Calculated properties

* lanthanum copper oxide La2Cu2O5 [#2]: r²SCAN+U formation energy -2.45 eV atom⁻¹
* TeSeO4 [#26]: r²SCAN+rVV10 formation energy -0.93 eV atom⁻¹